{"formula": "bare Ru(0001) versus amorphous Al2O3 with 7.2 OH per nm²", "case": "initial uptake of isopropoxodimethylaluminium after the inhibitor aniline (100 Pa; a full layer wherever it stays), precursor at 10 Pa", "xc": "transition-state theory on r²SCAN+rVV10 (no better than guessing on published processes)", "remark": "this method missed its lab check on sticking probabilities; first steps on ideal surfaces, not a film's selectivity; one patch of a glass that a learned potential made; the slab has a lower form; this approach missed its lab check on selectivity; uptake on Ru(0001) may be too high", "log10 of the Ru(0001)/Al₂O₃ uptake rate ratio at 150 °C": 0.0}